PET-MAD-S 1.6+D3(BJ) (machine-learned potential) predicts that BiP4S4Sb3 (No. 1) has an average volume per atom of 26.8 Å³ per atom.
PBEsol gives wurtzite-stannite Cu2MgS4Si ((001) biaxial strain, ε_∥ = +1.5%, ε_⊥ = 0) (remark: without LO-TO splitting) an ω_max(Γ) of 494 cm-1.
MACE-MPA-0 (machine-learned potential) gives In2LaPdSi (No. 44) an average volume per atom of 22.5 Å³ per atom.
PET-MAD-S 1.6 (machine-learned potential) gives Hf3Mo (No. 71) a compression modulus of 113 GPa.